First-principles data

When Pm3̄m SrZrO₃(110) on top of R3̄c GaF₃(101̄4) is calculated with r²SCAN+rVV10, the work of separation is 2.06 J/m², the shortest distance across is 1.78 Å and the interface dipole is -2.61 eV.

We ran r²SCAN with HSE06 band edges on the TiGe₂–In₂AsP(110) interface (remark: this method failed a lab check: a barrier's change between two contacts on one III–V crystal; this method failed a lab check: a barrier's change between two nitrides or other such compounds on Si or Ge) and found that its electron barrier is -0.14 eV and its hole barrier is 0.89 eV.

When P4/nmm ZrS(001) on top of P4/nmm NdOBr(001) is calculated with r²SCAN+rVV10, the shortest distance across is 3.53 Å and the interface dipole is 0.03 eV.

We ran r²SCAN+rVV10 on Pm3̄m CuAu₃(111) on top of P3̄m1 Co₂AlSi₂(011̄1) and found that its work of separation is 2.48 J/m², its shortest distance across is 2.41 Å and its contact potential is 0.45 eV.

When P4₂/nmc ZrO₂(001) with an I4/mcm CuAl₂(110) overlayer is calculated with r²SCAN+rVV10 with HSE06 band edges (remark: this method failed a lab check: a barrier's change between two metals on one substrate), the electron barrier is 0.67 eV and the hole barrier is 5.02 eV.

We ran a dielectric-dependent hybrid with spin–orbit coupling on the interface of β-(AlₓGa₁₋ₓ)₂O₃ (x = 0.375) with β-(AlₓGa₁₋ₓ)₂O₃ (x = 0.625) (substrate: β-Al₀.₇₅Ga₁.₂₅O₃(010)) and found that its electron barrier from the first layer into the second is 0.543 eV, its theoretical first layer's gap is 5.973 eV and its theoretical second layer's gap is 6.595 eV.

When Pnnm RuAs2(010) on Pnma YCrO3(110) is calculated with r²SCAN+rVV10, the work of separation is 1.57 J/m², the shortest distance across is 1.82 Å and the interface dipole is 0.63 eV.

When I-42d CuGaSe2(110) on I-42d MgGeP2(110) is calculated with r²SCAN+rVV10 with dielectric-dependent hybrid r²SCAN band edges (remark: not checked against measurements), the valence offset (film less substrate) is 0.56 eV and the conduction offset (film less substrate) is -0.38 eV.

We ran r²SCAN with HSE06 band edges on the VRh₃–BP(001) interface (remark: this method failed its lab check) and found that its electron barrier is 1.40 eV and its hole barrier is 0.55 eV.

When the Sr–AlAs(110) interface is calculated with r²SCAN with HSE06 band edges (remark: this method failed a lab check: a barrier's change between two contacts on one III–V crystal; this method failed a lab check: a barrier's change between two nitrides or other such compounds on Si or Ge), the electron barrier is 0.68 eV and the hole barrier is 1.31 eV.

When Cmcm ScSi(111) on I-42m Ag2ZnSnS4(103) is calculated with r²SCAN+rVV10 (remark: this method failed a lab check: work of separation), the work of separation is 1.72 J/m².

We ran r²SCAN+rVV10 on Ibam Ba₂ZnAs₂(010) on top of F4̄3m NdPdBi(100) and found that its work of separation is 1.24 J/m², its shortest distance across is 2.79 Å and its interface dipole is -1.68 eV.

When P4/nmm CaHI(001) with a Fm3̄m Ca(100) overlayer is calculated with r²SCAN+rVV10 with HSE06 band edges (remark: this method failed a lab check: a barrier's change between two metals on one substrate), the electron barrier is 0.18 eV and the hole barrier is 3.73 eV.

We ran r2SCAN on the Ca–InAs(110) interface and found that its interface energy is -3.35 J/m².

When largely disordered OsZr on amorphous HfO2 with 2 O/nm² between them is calculated with r2SCAN (remark: a learned potential made the glass; this method failed its lab check), the effective work function is 3.919 eV.

When the interface of ZnTe with Hg₀.₄₃₇₅Cd₀.₁₂₅Mg₀.₄₃₇₅Se (substrate: ZnTe(001)) is calculated with HSE06 with spin–orbit coupling, the electron barrier from the first layer into the second is -1.395 eV, the hole barrier from the first layer into the second is 0.770 eV, the theoretical first layer's gap is 1.989 eV and the theoretical second layer's gap is 1.364 eV.